## initially bare HfO₂(-111) (monoclinic phase) + 10.7 HF/nm² adsorbed, 1.31 nm² supercell
r2SCAN+rVV10 results
remark: a rebuilt layer, which a real surface needn't reach; from a provisional projection
baseline mean ICOHP per surviving O–Hf back bond, prior to modification, surface O that goes on to bond 1 added H: -5.29 eV
mean ICOHP of remaining oxygen–hafnium back bonds after the modification at surface O attached to 1 added H: -4.07 eV